Computed values

## ZrScAgS<sub>4</sub> (Imma)
r2SCAN meta-GGA results
polaron mass for holes: 0.73 m_e

## GaInCu<sub>2</sub>S<sub>4</sub> (I-4)
r2SCAN meta-GGA results
polaron mass for holes: 1.1 m_e

## GeO (P212121)
r2SCAN meta-GGA results
polaron mass for holes: 1.3 m_e

## triclinic UH12C8O6 (P-1, No. 2)
r²SCAN+rVV10 and r²SCAN results
polaron mass for holes: 4.6 m_e

## In<sub>4</sub>Cu<sub>3</sub>AgTe<sub>8</sub> (P1)
r²SCAN+rVV10 and r²SCAN results
polaron mass for holes: 0.51 m_e

## Bi<sub>2</sub>MgSr<sub>2</sub> (Cmc2<sub>1</sub>)
r²SCAN+rVV10 and r²SCAN results
polaron mass for holes: 0.46 m_e

## CdSiP<sub>2</sub> chalcopyrite
r2SCAN meta-GGA results
polaron mass for holes: 0.40 m_e

## SnMgAg<sub>2</sub>S<sub>4</sub> (I-4)
r2SCAN meta-GGA results
polaron mass for holes: 1.2 m_e

## Pt<sub>2</sub>La<sub>2</sub>O<sub>5</sub> (P4<sub>2</sub>/m)
r2SCAN meta-GGA results
polaron mass for holes: 11 m_e

## Pt<sub>3</sub>Nb<sub>2</sub>S<sub>8</sub> (Pbam)
r2SCAN meta-GGA results
polaron mass for holes: 1.5 m_e

## Al<sub>4</sub>InSb<sub>5</sub> (Imm2)
r²SCAN+rVV10 and r²SCAN results
polaron mass for holes: 0.30 m_e

## CdCu<sub>2</sub>GeSeS<sub>3</sub> (Cm)
r2SCAN meta-GGA results
polaron mass for holes: 1.0 m_e

## Aurivillius-phase Nb<sub>2</sub>Bi<sub>2</sub>SrO<sub>9</sub> (Cmc2<sub>1</sub>)
r2SCAN meta-GGA results
polaron mass for holes: 12 m_e

## KSb (P2<sub>1</sub>/c)
r²SCAN+rVV10 and r²SCAN results
polaron mass for holes: 2.4 m_e

## AlGaAg<sub>2</sub>S<sub>4</sub> (I-4)
r2SCAN meta-GGA results
polaron mass for holes: 1.6 m_e

## olivine ZnTm<sub>2</sub>S<sub>4</sub>
r2SCAN meta-GGA results
polaron mass for holes: 0.98 m_e

## M-YTaO4 (C2/c)
r2SCAN meta-GGA results
polaron mass for holes: 7.4 m_e

## chalcopyrite InLiSe<sub>2</sub> (I-42d)
r²SCAN+rVV10 and r²SCAN results
polaron mass for holes: 1.0 m_e

## Ba<sub>5</sub>P<sub>4</sub> (Pnma)
r²SCAN+rVV10 and r²SCAN results
polaron mass for holes: 1.2 m_e

## β-UCdO<sub>4</sub>
r2SCAN meta-GGA results
polaron mass for holes: 12 m_e

## NbO2 (P21/c)
r2SCAN meta-GGA results
polaron mass for holes: 4.8 m_e

## TlBiP2S6 (P21)
r2SCAN meta-GGA results
polaron mass for holes: 4.3 m_e

## GaLi<sub>5</sub>S<sub>4</sub> (P2<sub>1</sub>/m)
r2SCAN meta-GGA results
polaron mass for holes: 2.0 m_e

## Rh2O3 (R-3c)
r2SCAN meta-GGA results
polaron mass for holes: 3.4 m_e

## SrLaCuSe2S (Cmcm)
r²SCAN+rVV10 and r²SCAN results
polaron mass for holes: 1.9 m_e

## Tl2SnAs2S6 (P-3)
r²SCAN+rVV10 and r²SCAN results
polaron mass for holes: 2.1 m_e

## Sc(HCO<sub>2</sub>)<sub>3</sub> (R-3c)
r²SCAN+rVV10 and r²SCAN results
polaron mass for holes: 12 m_e

## anti-CdCl2-type Cs<sub>2</sub>O (R-3m)
r²SCAN+rVV10 and r²SCAN results
polaron mass for holes: 6.7 m_e

## InPt<sub>2</sub>Zr<sub>2</sub>Sb (I-42d)
r2SCAN meta-GGA results
polaron mass for holes: 1.1 m_e

## ZnKSb (P6<sub>3</sub>/mmc)
r²SCAN+rVV10 and r²SCAN results
polaron mass for holes: 0.36 m_e

## ThCu<sub>2</sub>Ba<sub>2</sub>S<sub>5</sub> (C2/m)
r2SCAN meta-GGA results
polaron mass for holes: 1.7 m_e

## In<sub>2</sub>ZnTe<sub>3</sub>S (P1)
r²SCAN+rVV10 and r²SCAN results
polaron mass for holes: 0.52 m_e